First-principles data

## InSnAs (F-43m)
DFT (LDA) results
formation energy from the elements: 0.20 eV per atom